{"compound": "O vacancy near the interface of a SiO2 layer on the polar faces of Al0.25Ga0.75N", "system": "4.7 Å from the N-face Al0.25Ga0.75N (000-1) interface (interface 2) into the amorphous SiO2, bonded to 2 Si", "method": "HISS", "remark": "one site in one model; a metastable level in HSE06; its rebonding leaves an atom further out short of a bond; the same calculation in HSE06 missed its lab check", "transition level above valence band of Al0.25Ga0.75N (+2/+1) [eV]": 2.73, "transition level above valence band of Al0.25Ga0.75N (+1/0) [eV]": 1.04}